Simulation summary

WHfLi2O6 (R-3)
functional: TPSSh
calculated energy gap: 3.74 eV

BeHg2ZnTe4 (R3m), +1.2% biaxial strain in the (10-10) plane
functional: DFT-r2SCAN
a-axis lattice constant: 4.371 angstrom
c lattice constant: 44.20 angstrom
ρ: 6.641 g/cm^3
avg. NN distance rNN: 2.652 angstrom
distance from tellurium to the closest atom in its first coordination shell: 2.452 angstrom
maximum first-shell bond length around tellurium: 2.822 angstrom

Mo5Ta2 (I4/mmm)
functional: DFT-HSE06
remark: without LO-TO splitting
top zone-centre optical mode: 284 cm^-1

TlClBr2 (P1)
functional: rVV10
remark: without LO-TO splitting
top zone-centre optical mode: 205 cm^-1